Computed values

Crystal  Symmetry  Case  Functional  Remark  Result
clean (10-10) surface of β-Si3N4  -  Cl atom (bonded to Si of the surface) of reacted SiMe3Cl (split into C3H9Si (on N) and Cl (on Si)), 0.76 nm⁻² coverage  r2SCAN ΔSCF on r2SCAN+rVV10 geometries  not checked against measurements; other products may be lower  ΔBE(Cl 2p3/2) relative to gas-phase (CH3)3SiCl (Cl bonded to Si) 0.06 eV; initial-state part of the Cl 2p3/2 shift (relative to Cl bonded to Si in gaseous SiMe3Cl) 1.23 eV; final-state (screening) part of the Cl 2p3/2 shift (relative to Cl bonded to Si in gaseous SiMe3Cl) -1.17 eV
metathesis reaction RuH(O)F3 + SiH4 → RuH2(O)F2 + SiH3F in the gas phase  -  -  transition-state theory with Eckart tunneling on ωB97M-V//ωB97X-D3(BJ)  not checked against measurements; a species has a lower, rearranged form  log10(k∞/cm³ molecule⁻¹ s⁻¹) at 100 °C -21.1; log10(k∞/cm³ molecule⁻¹ s⁻¹) at 200 °C -19.5; log10(k∞/cm³ molecule⁻¹ s⁻¹) at 300 °C -18.4; log10(k∞/cm³ molecule⁻¹ s⁻¹) at 400 °C -17.6
orthorhombic Bi2O9SrTa2  Cmc21  ruthenium substituting for bismuth, each chemical potential set to the energy per atom of the pure element  HSE06  a hybrid suits this metal reservoir poorly; not checked against measurements  formation energy at the VBM for charge state 0 2.18 eV; formation energy at the VBM for charge state -1 5.16 eV
stibnite Sb2S3  Pnma  Ga on Sb's site, on the 4c site with 5 S neighbours at a mean 2.70 Å  DD-RSH-CAM  a charge may not be stable; a lower state may be missing  (0/2-) defect level above the top of the valence band 1.58 eV; (0/2-) defect level below the bottom of the conduction band 0.24 eV
cubic RuTi  Pm-3m  vacancy-mediated migration of palladium, occupying the Ru lattice site, associated with a missing Ru atom  optB86b-vdW on r2SCAN geometries  not checked against measurements  binding energy of the solute–vacancy pair (positive values mean binding) 0.10 eV
Ta/Au(111) (single adatom)  -  -  transition-state theory on RPBE  the same calculation in r2SCAN+rVV10 missed its lab check on barriers; the adatom is metastable, as it's lower once it enters or rearranges the surface; the prefactor is assumed, and may be tenfold off; only a scale, as the barrier is under 3 kT  single-path hopping rate in the most favorable direction at 25 °C 1.5e+12 s⁻¹; single-path hopping rate in the most favorable direction at 100 °C 2.5e+12 s⁻¹; single-path hopping rate in the most favorable direction at 250 °C 4.9e+12 s⁻¹; single-path hopping rate in the most favorable direction at 400 °C 7.5e+12 s⁻¹
rutile SnO2  P42/mnm  Co on Sn's site, neutral, 1 unpaired electron, 1e20 defects/cm³  HSE06 (partly with r2SCAN force constants) + T-matrix and Boltzmann transport  the same calculation in r2SCAN missed its lab check; leaves out scattering by the defect's spin or reorientation  mean rate of pure mass-difference scattering of phonons by defects at 1.5 THz 0.19 ns⁻¹; mean rate of pure mass-difference scattering of phonons by defects at 2 THz 0.65 ns⁻¹; mean rate of pure mass-difference scattering of phonons by defects at 3 THz 4.1 ns⁻¹; mean rate of pure mass-difference scattering of phonons by defects at 4 THz 20 ns⁻¹; mean rate of pure mass-difference scattering of phonons by defects at 6 THz 40 ns⁻¹; mean rate of pure mass-difference scattering of phonons by defects at 8 THz 29 ns⁻¹
hexagonal Si3Ti5  P63/mcm  Mn5Si3-type, uniaxial tension along [10-10], other stress components relaxed  r²SCAN  past the first instability in r2SCAN  transverse strain perpendicular to the loading direction and to [-12-10] at 20% tensile strain -2.4 %; transverse strain perpendicular to the loading direction and to [-12-10] at 22.5% tensile strain -2.8 %; transverse strain perpendicular to the loading direction and to [-12-10] at 25% tensile strain -3.2 %; transverse strain perpendicular to the loading direction and to [-12-10] at 27.5% tensile strain -3.6 %; transverse strain perpendicular to the loading direction and to [-12-10] at 30% tensile strain -5.1 %
amorphous indium gallium zinc oxide with an atomic ratio of In:Ga:Zn = 3:1:2  -  In atom (bonded to 4 O; 3.01 Å from the defect) at an O vacancy with one H 4.4 Å away (charge -1; as H on metal; the missing O was bonded to 3 In; the metals nearest to the vacant site are In at 1.5 Å, In at 2.2 Å, Ga at 2.5 Å, In at 2.7 Å and In at 3.5 Å)  HSE06 on r2SCAN geometries  such values missed their lab check, which had only other elements; a learned potential made the glass; it may ionize in a larger cell; metals trap two of the electrons, and in HSE06 such forms are almost never as stable as charge +1; includes a lasting rearrangement of the glass  C_Q(¹¹⁵In) 254 MHz
amorphous SiO2 with 4.1 OH per nm²  -  band of the bend of OH bonded to Si (mixed with the Si-O stretch of O bonded to Hf and Si; Si-O stretch of OH bonded to Si; the higher in wavenumber of 2 such; one mode per cell) at the reacting site after the step O-H* + (O)2Hf(C5H5)(NMe2)* → (O)3Hf(C5H5)* + HNMe2 (earlier: HfCp(NMe2)3 binds at O-H and loses NMe2 as HNMe2, then the grafted group loses NMe2 as HNMe2 to another O-H), 1.5 nm² cell  PBEsol  not checked against measurements; one small patch, and a learned potential made the glass; the product may have lower forms; rough, from few k-points  integrated IR absorption intensity per cell, summed over both in-plane polarisations 260 km/mol
cubic RuSi  Pm-3m  [100] tensile test at a constant confining pressure of 4 GPa, other stresses relaxed, stress and strain measured from the hydrostatically compressed state  r²SCAN  past the first instability in r2SCAN  transverse strain perpendicular to the loading direction and to [010] at 8.8% tensile strain -2.0 %; transverse strain perpendicular to the loading direction and to [010] at 10% tensile strain -2.4 %; transverse strain perpendicular to the loading direction and to [010] at 10.9% tensile strain -2.7 %; transverse strain perpendicular to the loading direction and to [010] at 12.5% tensile strain -3.3 %; transverse strain perpendicular to the loading direction and to [010] at 15% tensile strain -4.3 %
near-interface carbon interstitial in Al2O3/4H-SiC(0001)  -  0.7 Å into the amorphous Al2O3 from interface 1, the Si face, (0001), of 4H-SiC against Al2O3, bonded to 1 C + 3 Si at charge +2, bonded to 4 Si at charge -2  HSE06  one site in one model; a metastable level; includes a wider rearrangement of the stack; the defect moves or rebonds away from this site; not converged with the cell's size; this method missed its lab check; includes rebonding  vertical 0 → -1 trap level referenced to the VBM of 4H-SiC 3.42 eV; E_relax after vertical transition (0 → -1) 1.33 eV; total mass-weighted displacement, 0/-1 19.4 amu^½ Å
zinc-blende CSi  -  carbon–aluminum defect pair (C_Si–Al_Si), 3C polytype, charge 0, spin 1/2, about Cs symmetry, nucleus: C with 1 C at 1.59 Å, 2 Si at 1.94 Å and 1 Al at 2.19 Å, with the most spin  HSE06  -  ¹³C isotropic hyperfine parameter a_iso 49.5 MHz; dipolar ¹³C hyperfine coupling constant T (A∥ = a_iso + 2T) 44.8 MHz; spin-up minus spin-down electron count in the atom's Voronoi cell 0.468 electrons; s-orbital spin population in the atom's PAW sphere 0.016 electrons; site-projected net spin of p character (PAW sphere) 0.251 electrons
baddeleyite (O2Zr)  -  nickel substituting for zirconium, q = +1, S = 1/2, approximately C1 symmetry  HSE06  a lower, rearranged state exists  total spin population on the Ni atoms -0.05 electrons; total spin population on the O atoms 1.07 electrons; total spin population on the Zr atoms -0.02 electrons
amorphous indium gallium zinc oxide with an atomic ratio of In:Ga:Zn = 2:1:2  -  Zn atom (bonded to 4 O at 1.99 to 2.09 Å), defect-free, melt-quenched sample 5  r2SCAN with semicore states  such values missed their lab check; a learned potential made the glass  nuclear quadrupole coupling constant C_Q of ⁶⁷Zn -11.9 MHz
amorphous In-Zn oxide (In:Zn = 1:2)  -  O atom (bonded to 3 In and 1 Zn; 2.34 Å from the defect) at interstitial H (charge -1; as H on metal; nearest metals Zn at 1.7 Å, Zn at 2.0 Å, In at 2.0 Å, In at 2.8 Å and Zn at 3.3 Å)  r²SCAN  not checked against measurements; a learned potential made the glass; it may ionize in a larger cell; usually not the lowest form at this charge; without the cell's charged background, about 0.2 eV higher per unit of positive charge; with the core hole its sign may differ  initial-state chemical shift of the O 1s binding energy from its mean in the defect-free film -0.70 eV; initial-state O 1s core-level binding energy shift relative to the same atom in the defect-free structure -0.53 eV